{"formula": "InGaZnO4 quenched into the amorphous state at 3 K ps⁻¹", "case": "Zn atom (neighbours O at 1.91, 1.94, 1.95 and 2.12 Å; H at 1.82 Å; nearest metal In at 3.22 Å; 1.82 Å from the defect) at interstitial H (charge 0; as H on metal; nearest metals Zn at 1.8 Å, Ga at 2.7 Å, Zn at 2.8 Å, Ga at 3.1 Å and Ga at 3.2 Å)", "xc": "HSE06 on r2SCAN geometries", "remark": "a learned potential made the glass; this form is never the stable one in HSE06", "site-projected s spin magnetisation (PAW sphere) [electrons]": -0.010, "p-projected spin density integrated over the atomic PAW sphere [electrons]": 0.011, "atomic d spin population ρd within the PAW radius [electrons]": 0.059}
{"formula": "amorphous Ga-Zn oxide (Ga:Zn = 1:1)", "case": "Zn atom (neighbours O at 1.91, 1.94 and 1.97 Å; nearest metal Ga at 2.91 Å; 1.96 Å from the defect) at an O vacancy (charge +1; the missing O was bonded to 2 Ga and 1 Zn; nearest metals Ga at 1.8 Å, Zn at 2.0 Å, Ga at 2.7 Å, Ga at 3.5 Å and Ga at 3.6 Å)", "xc": "LAK on r2SCAN geometries", "remark": "a learned potential made the glass; this form is never the stable one in HSE06", "site-projected s spin magnetisation (PAW sphere) [electrons]": 0.010, "p-projected spin density integrated over the atomic PAW sphere [electrons]": 0.018, "atomic d spin population ρd within the PAW radius [electrons]": 0.012}